α-Al2O3 [R-3c], Si on Al's site next to interstitial H, in its lowest form at each charge; r²SCAN (remark: not checked against measurements); lowest principal value of the elastic dipole (positive if it expands the crystal) (charge 0) 0.3 eV; middle principal value of the elastic dipole (positive if it expands the crystal) (charge 0) 7.2 eV; highest principal value of the elastic dipole (positive if it expands the crystal) (charge 0) 24.4 eV
clean Mo(110), surface Mo atom (bonded to 10 Mo, and to F and W of the adsorbate; level with the adsorbate-free surface's top heavy atom; one of 2 alike) beside the adsorbed product of the step WF6 → WF5* + F*, areal coverage of 0.89 per square nanometer; RPBE ΔSCF on r²SCAN+rVV10 geometries (remark: its lab check passed, but had no case like this; the product may have lower forms); core-level Mo 3d5/2 binding energy (from the Fermi level, calibrated to one measured line) 227.82 eV; core-level Mo 3d5/2 binding-energy shift (relative to the substrate's own line) -0.08 eV